formula	space group	case	method	remark	result
Al,Y-codoped polar orthorhombic (Pca2_1) HfO2 with Al on 3.12% and Y on 3.12% of the cation sites and compensating vacancies on 1.56% of the O sites	-	stress-free, one quasi-random Hf30AlYO63 cell, lowest unconstrained path found for polarization reversal in 32 formula units	r²SCAN	not checked against measurements	switching barrier 43.4 meV per formula unit
the reaction Ti(N(CH3)2)4(g) + 4 SiH2I2(g) → TiSi2(s) + 2 SiI4(g) + 2 HN(CH3)2(g) + 2 CH3NCH2(g) + 4 H2(g)	-	-	CCSD(T) with measured sublimation enthalpies and rev-vdW-DF2's formation energy of the solid	-	reaction enthalpy at 298 K 1.74 eV
α-cristobalite SiO2(101) with 4.9 single silanols per nm²	-	O atom (in C4H10AlO3; bonded to O and Al; accepting an H bond from O) of the adsorbed product of the step O-AlEt2* + O3 → O-AlEt(OOOEt)* (earlier: AlEt3 monomer binds at O-H and loses Et as C2H6), coverage 0.61 per nm²	HSE06 ΔSCF on r²SCAN+rVV10 geometries	not checked against measurements; the product may have lower forms	core-level O 1s binding-energy shift (relative to O bonded to O in gaseous O3) -4.04 eV
AlI3 adsorbed on the Cp-precovered, Al/Sc-terminated Al3Sc(111) surface (3.0 Cp/nm²)	-	2.03 nm² cell	rev-vdW-DF2	this method missed its lab check on clean surfaces; an adsorbed state may be short-lived; may include a further rebuilding of the surface; the clean surface's cell may differ in width; it binds differently on the clean surface	change in adsorption energy from the clean surface (positive if weaker) 1.42 eV
HfF4(-111) facet	-	reaction Hf* + 4 F* + HNMe2(g) → Hf vacancy + HfF3(NMe2)(g) + HF(g) at a top Hf atom (originally bonded to 6 F), 1.78 nm² cell	ωB97M-V//r²SCAN+rVV10	r2SCAN+rVV10 missed its lab check on which materials etch	overall reaction energy per atom removed 4.05 eV
4H-SiC	-	Au interstitial (Au_i), 4H polytype, charge +1	r²SCAN	rough, as a distortion around the defect is nearly unstable; its structure depends on the supercell's size	stretching force constant between Au and C (the nearest C) 23.4 eV/Å²; stretching force constant between Au and C (the 2nd nearest C) 15.4 eV/Å²; stretching force constant between Au and Si (the nearest Si) 22.6 eV/Å²
amorphous InGaZnO4 (cooled at 270 K/ps)	-	O atom (neighbours Ga at 1.85 Å (which has 4 O), Ga at 1.85 Å (4 O), In at 2.26 Å (5 O); 2.37 Å from the defect) at an O vacancy (charge +2; the missing O was bonded to 2 Ga and 1 Zn; nearest metals Ga at 2.1 Å, Ga at 2.7 Å, Zn at 2.7 Å, Ga at 3.4 Å and Zn at 3.9 Å)	r²SCAN with a full core hole	such values missed their lab check; a learned potential made the glass	shift of the onset of the O K-edge absorption (relative to the same atom without the defect) 0.19 eV; shift of the centroid of the O K-edge absorption (relative to the same atom without the defect) 0.16 eV
adsorbate-free diamond(001)-2×1	-	neutral Al atom on C's site, 1.01 nm² cell	r²SCAN+rVV10	a structure isn't fully relaxed; its electronic state is in doubt	mean length of the Al atom's bonds to the host (in the fourth atomic layer (between the dimer rows)) 2.06 Å
amorphous In-Ga-Zn oxide (In:Ga:Zn = 2:1:3)	-	O atom (bonded to 3 In and 1 Zn; 3.31 Å from the defect) at an O vacancy (charge 0; the missing O was bonded to 2 In, 1 Ga and 1 Zn; nearest metals In at 2.3 Å, In at 2.4 Å, Zn at 2.5 Å, Ga at 3.0 Å and Zn at 3.2 Å)	r²SCAN	not checked against measurements; a learned potential made the glass; with the core hole its sign may differ	initial-state O 1s binding-energy shift (relative to its element's mean in the defect-free film) 0.56 eV; initial-state O 1s binding-energy shift (relative to the same atom without the defect) 0.19 eV
zinc-blende BN	-	pair made of a Be atom occupying a B lattice site and a C atom occupying a N lattice site (Be_B–C_N), charge -1, spin 1/2, about C3v symmetry, nucleus: N with 4 B at 1.55 to 1.59 Å, 2.45 Å from the atom with the most spin, mean of 3 alike	PBEsol on HSE06 geometries	-	isotropic ¹⁴N hyperfine coupling a 9.62 MHz; axial ¹⁴N hyperfine coupling b (A∥ = a + 2b) 2.95 MHz; quadrupole coupling eQVzz/h of ¹⁴N 0.09 MHz; net spin on the atom (in its Voronoi cell) 0.049 electrons
CH2CN(ads) → CHCN(ads) + H(ads) on HfN(100) with mixed Hf/N termination	-	-	harmonic transition-state theory on optB88-vdW//rev-vdW-DF2	the same calculation in rev-vdW-DF2 missed its lab check on barriers	log10 of the forward rate constant in s⁻¹ (200 °C) 1.6; log10 of the forward rate constant in s⁻¹ (300 °C) 3.6; log10 of the forward rate constant in s⁻¹ (400 °C) 5.0; log10 of the backward rate constant in s⁻¹ (300 °C, per site at unit coverages) 2.3
bixbyite In2O3	-	pair made of a Ga atom occupying an In lattice site and an In monovacancy (Ga_In–V_In), on the In site with 6 O neighbours at a mean 2.18 Å and the In site with 6 O neighbours at a mean 2.19 Å, net spin 1 μB at charge -2 and 0 μB at charge -3, in a metastable form at charge -2	HSE06	one charge is never the lowest (negative U)	transition level above valence band (-2/-3) 1.71 eV; transition level below conduction band (-2/-3) 0.89 eV
wurtzite ZnO	P63mc	Ag on Zn's site next to a vacancy of O, charge 0, spin 1/2, about Cs symmetry, nucleus: Zn with 3 O at 1.93 to 1.94 Å, 2.79 Å from the atom with the most spin	DD-PBE0 on HSE06 geometries	this charge is never the stable one; the isotropic part lacks core polarization	isotropic ⁶⁷Zn hyperfine coupling a 47.1 MHz; axial ⁶⁷Zn hyperfine coupling b (A∥ = a + 2b) 6.00 MHz
Si0.5Ge0.5(100)-(2×1) with the dangling bond of every dimer atom saturated by one H	-	Si atom (in Cl5Si2; bonded to 2 Cl and Si, and to Si of the surface) of the adsorbed product of the step Si-H* + Si2Cl6 → Si-Si(SiCl3)Cl2* + HCl (SiCl3 = trichlorosilyl), coverage 0.82 per nm²	r²SCAN ΔSCF on r²SCAN+rVV10 geometries	its lab check passed, but had no case like this; one random arrangement of the alloy; the product may have lower forms	core-level Si 2p3/2 binding energy (from the vacuum level of the adsorbate-free surface, calibrated to one measured line) 106.24 eV; core-level Si 2p3/2 binding-energy shift (relative to the substrate's own line) 2.29 eV; initial-state part of the Si 2p3/2 shift (relative to the substrate's own line) 1.50 eV; final-state (screening) part of the Si 2p3/2 shift (relative to the substrate's own line) 0.79 eV
palladium silicide (Pd2Si)	P-62m	Bi atom occupying a Pd lattice site (Bi_Pd), the lowest of the inequivalent sites, rich limits set by the pure elements or spontaneous vacancies, ignoring other compounds	PBEsol on r²SCAN geometries	not checked against measurements	solution energy (Pd-rich, Bi from bulk Bi) 2.49 eV; solution energy (Si-rich, Bi from bulk Bi) 1.34 eV
nickel silicide (Ni2Si)	Pnma	S interstitial (S_i), most stable site, S next to 4 Ni and 2 Si	r²SCAN	rough, from a coarse k-mesh	relaxation volume 20.8 Å³
hydroxylated anatase TiO2 (001) facet with 4.7 singly coordinated OH groups per nm²	-	surface O atom (bonded to 2 H and Ti; donating 2 H bonds to O; 0.3 Å above the adsorbate-free surface's top heavy atom) beside reacted HF (split into F (on Ti) and H (on O)), coverage 0.78 per nm²	r²SCAN+rVV10	the real surface's full reconstruction is left out; other products may be lower	shortest bond length O-H 0.98 Å; longest bond length O-H 0.99 Å; bond length O-Ti 2.13 Å; shortest hydrogen-bond length from H to its acceptor (donated to O) 1.84 Å
amorphous gallium zinc oxide with an atomic Ga:Zn ratio of 1:2	-	O atom (bonded to 2 Ga and 2 Zn; 3.64 Å from the defect) at interstitial H (charge -1; as a hydroxyl; nearest metals Zn at 2.4 Å, Zn at 2.5 Å, Zn at 2.6 Å, Zn at 2.6 Å and Ga at 3.2 Å)	LAK on r²SCAN geometries	such values missed their lab check; a learned potential made the glass; metals trap two of the electrons, and in HSE06 such forms are almost never as stable as charge +1; includes a lasting rearrangement of the glass	quadrupole coupling C_Q of ¹⁷O 3.05 MHz
otherwise hydrogen-covered silicon (110) surface	-	reaction SiH3Cl(g) → SiH3* + Cl* (dissociative adsorption) at two top atoms that face each other across a trough (bare Si and bare Si), 1.25 nm² cell	r²SCAN+rVV10	this method missed its lab check on barriers	activation barrier (from the adsorbed state) 0.42 eV; transition-state energy (relative to the separated reactants) 0.17 eV; reverse barrier 2.51 eV; overall barrier (largest rise from any state to a later one) 0.42 eV
titanium silicide (TiSi)	Pnma	Nb atom occupying a Ti lattice site (Nb_Ti), rich limits set by the pure elements or spontaneous vacancies, ignoring other compounds	optB86b-vdW on r²SCAN geometries	not checked against measurements	solution energy (Ti-rich, Nb from bulk Nb) 0.32 eV; solution energy (Si-rich, Nb from bulk Nb) -1.22 eV
hydroxylated monoclinic ZrO2(-111), with 4.5 bridging OH per nm²	-	band of the bend of OH bonded to two Zr (the higher in wavenumber of 2 such; one mode per cell) at the reacting site before the step O-H* + O-HfCl3* → (O)2HfCl2* + HCl (earlier: HfCl4 binds at O-H and loses Cl as HCl), 1.3 nm² cell	r²SCAN+rVV10	not checked against measurements	infrared intensity (per cell, field normal to the surface) 0.2 km/mol
F-43m GaAs with [Hf_Ga] = 1.4×10²¹ cm⁻³ (6.25% of Ga sites)	-	periodic array of neutral dopants, at the undoped r2SCAN lattice, no spin-orbit coupling	r²SCAN	not checked against measurements	mean energy of the lowest minority-spin Hf d level in the conduction band (above the valence band edge) 2.17 eV; bottom of the lowest minority-spin Hf d level in the conduction band (above the valence band edge) 1.64 eV; top of the lowest minority-spin Hf d level in the conduction band (above the valence band edge) 2.94 eV; filling of the lowest minority-spin Hf d level in the conduction band 0.0 %; share on Hf of the lowest minority-spin Hf d level in the conduction band 40 %
a-Al2O3 with OH coverage of 7.2 nm⁻²	-	C atom (bonded to H and 2 C) of intact adsorbed 2,2,6,6-tetramethyl-3,5-heptanedione (enol), coverage 0.45 per nm²	PBEsol ΔSCF on r²SCAN+rVV10 geometries	not checked against measurements; one small patch, and a learned potential made the glass; the surface is metastable, as it has a lower form	core-level C 1s binding-energy shift (relative to C bonded to H and 2 C in gaseous Hthd) 0.25 eV
NaTaO3 (perovskite)	-	(111) film at +2% biaxial strain, space group P21/c, pseudocubic axes a ≤ b ≤ c	GGA-PBEsol	not checked against measurements	lattice constant a 3.923 Å; lattice constant b 3.923 Å; lattice constant c 3.930 Å; volume per formula unit 60.46 Å³; mean bond angle at the anions that join octahedra 161.1 degrees; largest deviation of a cell angle from 90° 1.3 degrees